crystal	symmetry	functional	result
LiNbO3-type ZnGeO3	R3c	HSE06 hybrid DFT	theoretical smallest direct gap 3.683 eV
tetragonal KRb2CuO2	I4/mmm, no. 139	GGA-PBEsol	mean electron mass 1.23 m_e
Al2In2AsSb3	C2	DFT-LDA	volume 29.2 Å³/atom
orthorhombic La2Ta3NbIr4	C222, no. 21	OFR2	energy of formation -0.63 eV/atom